First-principles data

r²SCAN+D3(BJ) gives a substitutional cadmium impurity at the arsenic site (site 2 of 2) in orpiment (arsenic(III) sulfide) in P2₁/c (1 in 16) an energy of substitution of 0.59 eV. AM05 predicts that Zn substituting for Au in KAuSe in Cmcm (1 in 8) (remark: doubtful: it includes the strain energy of another functional's geometry) has an energy of substitution of 1.13 eV. PBEsol predicts that a substitutional indium impurity at the aluminum site in Rh2O3(II)-type aluminum oxide (1 in 16) (remark: doubtful: the cell isn't fully relaxed) has an energy of substitution of 4.40 eV. PET-OMat-S (machine-learned potential) gives a substitutional bismuth impurity at the zirconium site in ZrWN₂ in P-6m2 (1 in 8) an energy of substitution of 7.79 eV. MS0 gives a substitutional lithium impurity at the palladium site (site 2 of 3) in La₂Pd₄AgSi₃ in P-4m2 (1 in 16) (remark: doubtful: it includes the strain energy of another functional's geometry) an energy of substitution of 1.18 eV. r²SCAN+D4 predicts that Sb substituting for Se (site 1 of 2) in Cu3PS2Se2 in Pmn21 (1 in 8) (remark: doubtful: it includes the strain energy of another functional's geometry) has an energy of substitution of 1.42 eV. HSE06 gives a substitutional cobalt impurity at the iron site in HfFeAl₅ in P4/mmm (1 in 4) an energy of substitution of -1.35 eV. MS1 gives a substitutional aluminum impurity at the gallium site in CaAg₃Ga₂ in P6/mmm (1 in 12) an energy of substitution of -0.11 eV. BEEF-vdW predicts that a substitutional yttrium impurity at the vanadium site in CV₂ in P-3m1 (1 in 18) (remark: doubtful: it includes the strain energy of another functional's geometry) has an energy of substitution of 2.71 eV. SCAN+rVV10 predicts that a substitutional indium impurity at the aluminum site in V₂Rh₉Al in P4/mmm (1 in 4) (remark: doubtful: it includes the strain energy of another functional's geometry) has an energy of substitution of 1.56 eV. HSE06 predicts that a substitutional iron impurity at the manganese site in YMnCo₄ in F-43m (1 in 4) has an energy of substitution of 0.07 eV. r²SCAN+rVV10 gives S substituting for Cl (site 2 of 2) in Fr2AsCl5 in I4mm (1 in 20) (remark: doubtful: it includes the strain energy of another functional's geometry) an energy of substitution of 2.42 eV. r²SCAN gives As substituting for Cu (site 1 of 2) in Cu3SbSe4 in I-42m (1 in 12) an energy of substitution of 1.91 eV. MACE-MPA-0 (machine-learned potential) predicts that W substituting for Ta in TaNb2Rh3 in P4/mmm (1 in 4) has an energy of substitution of 0.77 eV. LDA predicts that a substitutional vanadium impurity at the zinc site in Hg₃Zn₂Te₅ in Cm (1 in 6) (remark: doubtful: it includes the strain energy of another functional's geometry) has an energy of substitution of 1.62 eV. HSE06 gives a substitutional selenium impurity at the tellurium site (site 1 of 5) in Ge₈S₃Te₅ in Pm (1 in 10) (remark: doubtful: it includes the strain energy of another functional's geometry) an energy of substitution of -0.20 eV.